Computed values

a-SiO2 slab with 4.1 surface OH per nm², (1,3-cyclohexadiene)(p-cymene)ruthenium adsorbed on a full inhibitor layer of (dimethylamino)trimethylsilane (bound by SiMe3(NMe2) + H* → SiC3H9* + C2H7N; 2.8 per nm²), surface cell area 1.45 nm² / rev-vdW-DF2//r²SCAN+rVV10 (remark: not checked against measurements; one patch of a glass that a learned potential made; the slab has a lower form) / molecular adsorption energy (negative if bound): -0.58 eV